| Formula | Functional | Remark | Fragmentation energy at 0 K [eV] |
|---|---|---|---|
| gas-phase dissociation CF4⁺ (in loosely held pieces) → CF3 + F⁺ | ωB97M-V//ωB97X-D3(BJ) | not checked against measurements | 8.69 |
| NH₂⁺ formation by elimination of neutral GeCl₂ from gas-phase GeCl₂(NH₂)⁺ | ωB97M-V//ωB97X-D3(BJ) | not checked against measurements | 5.01 |